crystal	space group	system	method	remark	result
Zr4TaNbSi4	#83	-	DFT (LDA)	-	cell volume per atom 16.9 Å3/atom
Ti3SiC(001)	#62	5.9 Å thick layer	DFT (r2SCAN)	-	⟨dNN⟩ 2.175 Å; separation of the film's two opposite outermost atomic planes 4.775 Å; minimum distance between any two atoms 2.021 Å
Mn2CoZn	-	film with its surfaces parallel to the (110) planes, ~8 Å thick, outermost Zn replaced by Mg	DFT (r2SCAN)	-	total magnetic moment per atom 2.13 μB/atom
SrIrZnO5	#15	Ga_Zn defect, substituted fraction x = 1/4	hybrid DFT (HSE06)	doubtful: the cell isn't fully relaxed	ΔE_sub -1.85 eV
InSbO3	R3m	(11-20) surface, 11.9 Å film	hybrid DFT (HSE06)	doubtful: the cells may differ in a second way, such as a distortion that only some of them made, so their differences needn't come from the stated change	computed VBM–CBM gap 4.03 eV
HfSn3S7Se	#8	As_S defect (site 5 of 7), substituted fraction x = 1/14	DFT (PBEsol)	doubtful: it includes the strain energy of another functional's geometry	ΔE_sub 1.78 eV
Ba2ZnSe3	#62	neutral v_Se defect (site 3 of 3), supercell of 48 atoms	vdW-DF-cx	-	computed max. energy gap near EF 1.029 eV; computed gap between the highest occupied and lowest unoccupied levels 1.029 eV
CaInVF6	P312	neutral Ne interstitial, 27-atom cell	CAM-B3LYP	doubtful	computed max. energy gap near EF 6.647 eV
Li4TeO5	P-1	-	rev-vdW-DF2	-	computed max. energy gap near EF 2.999 eV; computed gap between the highest occupied and lowest unoccupied levels 2.999 eV
InSb3S2Te4	#1	-	PET-OMat-S (machine-learned potential)	doubtful: it includes the strain energy of another functional's geometry	formation energy from the elements -0.16 eV per atom
Ca2PtPd3Al4	#115	neutral v_Pt defect, supercell of 40 atoms	DFT (r2SCAN)	-	avg. 1NN radial relaxation around the defect (+ outward, − inward) -0.253 Å; maximum atomic displacement in the host lattice 0.284 Å
TaTe2H	R3m	neutral H interstitial, 28-atom cell, from the pure elements	rVV10	-	defect formation energy 1.81 eV
diplatinum silicide (Pt2Si)	#157	-	DFT (PBEsol)	-	lattice parameter a 6.475 Å; c-axis lattice parameter 3.562 Å
CoPtNi2Al2(110)	#99	4.0 Å thick layer	DFT (r2SCAN)	doubtful	surface energy σ 1.78 J m⁻²
Y5Nb2O12	#12	-	DFT (r2SCAN)	-	lattice parameter a 12.35 Å; length of lattice vector b 5.862 Å; c-axis lattice parameter 7.379 Å; ρ_calc 5.361 g/cm³; ⟨dNN⟩ 2.127 Å; conventional unit cell angle β 107.5 degrees
Ta3NbP4	Imm2	neutral Nb vacancy, 32-atom cell	hybrid DFT (HSE06)	-	average DOS within approximately ±0.4 eV of the Fermi level 0.255 states/eV per atom